Calculated properties

| crystal | space group | functional | remark | mixing energy relative to SnFBr and PbFBr in the P21/m structure [meV/atom] |
|---|---|---|---|---|
| SnPbF2Br2 | Pm | DFT (LDA) | doubtful: it includes the strain energy of another functional's geometry | -1.632 |